DFT results

crystal, symmetry, method, result
BiInF8(001) surface, C2/c, r2SCAN+rVV10, semilocal ionisation energy 11.05 eV; semilocal electron affinity 7.44 eV
Ba2Ge3SiO10, P21, "r2SCAN, without spin-orbit coupling, over all directions", electron effective mass 0.50 m_e